Calculated properties

amorphous InGaZnO4 quenched at 270 K/ps, O atom (bonded to 1 In and 2 Ga; 3.39 Å from the defect) at an O vacancy holding one H (charge +1; as H on metal; the missing O was bonded to 1 In, 1 Ga and 2 Zn; nearest metals Ga at 1.9 Å, Zn at 2.0 Å, In at 2.1 Å, Zn at 2.6 Å and Ga at 3.5 Å)
functional: r2SCAN
remark: not checked against measurements; a learned potential made the glass; without the cell's charged background, about 0.2 eV higher per unit of positive charge; with the core hole its sign may differ
initial-state O 1s core-level binding energy shift relative to the O average in the defect-free film: -0.09 eV
ΔEB(O 1s, initial state) with respect to the same site in the defect-free cell: -0.08 eV